Simulation summary

compound & space group & experimental value & functional & cell length a [Å] & unit cell dimension c [Å] \\
\hline
cobalt(II) bromide & P-3m1 & a = 3.7, c = 6.13 Å (CdI2 type (C6)) & r²SCAN+U+rVV10 & 3.745 & 6.101 \\